Computed values

[r²SCAN] tetratantalum hafnium pentacarbide (HfTa4C5) (#166): density of states within about 0.2 eV of the Fermi level = 0.258 states/eV per atom
[r²SCAN] intermetallic CrFeCoCd (#216): magnetic moment = 1.96 μB/atom
[r2SCAN+rVV10] GeSb2Se4 (R3m) (remark: doubtful: the gap is so narrow that the bands may be inverted): hole mass (harmonic mean over directions) = 0.188 m_e
[optB88-vdW] disodium oxide (Na2O) (#224): theoretical band gap = 0.71 eV